First-principles data

dissociation of SiF4* into SiF3* and F* on the Si-terminated HfSi(210) surface (lattice parameters b < c < a); RPBE//rev-vdW-DF2 (remark: DFT didn't follow the whole path); activation barrier from the adsorbed reactant: 0.35 eV; energy of the transition state relative to the gas-phase reactant: 0.43 eV
dissociation of H from adsorbed BH2OC(CF3)(CHC(CF3)(O)), leaving BHOC(CF3)(CHC(CF3)(O))* with H* also adsorbed, at Ir(100); optB88-vdW//rev-vdW-DF2 (remark: the same calculation in rev-vdW-DF2 missed its lab check; a lower, chelated state may have been missed); activation barrier from the adsorbed reactant: 0.02 eV
*MoO2I2 → *MoOI2 + *O on CO*-precovered Mo(321), 7.2 CO* nm⁻², surface cell area 1.11 nm²; r2SCAN+rVV10//rev-vdW-DF2 (remark: the same calculation in rev-vdW-DF2 missed its lab check on clean surfaces' barriers; the layer rearranges into a higher form than its reference, and a lower one may exist; it may split as it lands; the saddle has no imaginary mode on a rigid slab; the surface itself rearranges); activation barrier from the adsorbed reactant: 0.23 eV
*RuOF4 → *RuF4 + *O on C2H5*-precovered Ru(0001), 4.9 C2H5* nm⁻², surface cell area 1.02 nm²; rev-vdW-DF2 (remark: this method missed its lab check on clean surfaces' barriers; the layer has a lower arrangement that the search missed; the saddle has no imaginary mode on a rigid slab; the search may have missed a lower arrangement of the layer); activation barrier from the adsorbed reactant: 0.23 eV; energy of the transition state less that on the clean surface, both relative to the gas: 0.07 eV
the reaction CH3* → CH2* + H* on Mo/Si-terminated tetragonal MoSi2(110); rev-vdW-DF2 (remark: this method missed its lab check); activation barrier from the adsorbed reactant: 0.48 eV
reaction Hf(cyclo[C(CH2)CHCHCHCH])* → Hf* + cyclo[C(CH2)CHCHCHCH]* on Hf/N-terminated HfN(100); rev-vdW-DF2 (remark: this method missed its lab check; DFT didn't follow the whole path); activation barrier from the adsorbed reactant: 1.75 eV
reaction SiHCl3* → SiCl3* + H* on Si-terminated CoSi2(111) precovered with 2.7 Me-amd per nm², 1.49 nm² cell, Me-amd: N,N'-dimethylacetamidinate; optB88-vdW//rev-vdW-DF2 (remark: the same calculation in rev-vdW-DF2 missed its lab check on clean surfaces' barriers; the layer has a lower arrangement that the search missed; the barrier may be too low, as DFT didn't follow the whole path); activation barrier from the adsorbed reactant: 0.43 eV; energy of the transition state relative to the gas-phase reactant: -0.16 eV
the reaction CH3CH2I* → C2H5* + I* on Cu(111); optB88-vdW//rev-vdW-DF2 (remark: the same calculation in rev-vdW-DF2 missed its lab check; a structure isn't fully relaxed); activation barrier from the adsorbed reactant: 0.43 eV; energy of the transition state relative to the gas-phase reactant: -0.29 eV